formula	space group	system	method	result
Li3Sb	Fm-3m, no. 225	neutral Li vacancy (next to 8 Li), 32-atom host supercell	DFT-LDA	theoretical energy of the lowest unoccupied state relative to the highest occupied state 0.000 eV
Zr2Br5Cl3	P1, no. 1	-	PBE+D3(BJ)	theoretical E_gap 2.80 eV
TiP-type HfAs	P63/mmc, no. 194	(11-20)-oriented surface, t_film = 5.6 Å	MACE-MPA-0 (machine-learned potential)	γ_surf 1.39 J/m^2
SbAs4P3	R3m, no. 160	-	GGA-PBEsol	formation energy from the elements 0.09 eV atom⁻¹
ScGa2AlO6	R3, no. 146	Zn at the Al position, substituted fraction x = 1/4	GGA-PBE	unit cell dimension a 5.112 Å; unit-cell parameter c 13.73 Å; average distance from the dopant site to its 6 nearest neighbors 2.116 Å; ΔV_atom/V_atom 1.831 %
Ta4NbN5	P-6m2	Mo substituting for Nb, 1 in 4	r2SCAN+SOC	near-Fermi-level density of states (DOS, window half-width ≈ 0.4 eV) 0.067 states/eV per atom
HfTa2C3	P-3m1	(10-10) surface, 11.0 Å film	MACE-MPA-0 (machine-learned potential)	γ_surf 3.39 J/m^2
PtCuO2	Pmna, no. 53	(110)-oriented surface, t_film = 9.9 Å	MACE-MPA-0 (machine-learned potential)	γ_surf 1.06 J/m^2